Simulation summary

| Crystal | System | Method | Remark | E_vac − E_CBM [eV] |
|---|---|---|---|---|
| Mo2Te3S | sheet, +4.8% biaxial strain in its plane | r2SCAN+SOC | doubtful | 4.34 |
| Ge4NH4Cl | sheet | GGA-PBE | doubtful | 3.13 |
| tungsten molybdenum telluride WMoTe4 | sheet | MS2 | - | 3.72 |
| zirconium selenide ZrSe2 | sheet, on the lattice of SnSe2 | AM05 | - | 5.09 |